First-principles data

formula; method; result
Pm-3m LaPd3(111) on Fd-3m PrMg2(111); r2SCAN+rVV10; "work of separation per unit area 2.51 J/m²; shortest interfacial contact distance 2.81 angstrom; contact potential 0.450 eV"
hexagonal K3Sb(0001)/tetragonal CuInSe2(103); r2SCAN+rVV10; "work of separation per unit area 0.891 J/m²; shortest interfacial contact distance 2.68 angstrom; interfacial dipole -3.27 eV"